r2SCAN+rVV10 predicts that a free-standing (001) film of 6 cation layers cut from monoclinic (P21/c) ZrO2 (2×1 cell, bare, doped with 1 Sn for Zr per 54 Å² cell, dopants in the second cation layer) (remark: not checked against measurements) has a mean CN_eff(Sn) of 5.7, an average Sn–ligand distance in the first coordination shell of 2.057 Å, an average net Bader charge per Sn atom of 2.55 e and an average change in bond vectors far from the dopants of 0.01 Å.